DFT results

r²SCAN+U predicts that iron(II) phosphite (FeHPO$_{3}$) in Pmn2$_{1}$ has a volume of 12.5 Å³/atom.
r²SCAN+D4 predicts that P3N5H4Br6 in P1 has a volume of 20.4 Å³/atom.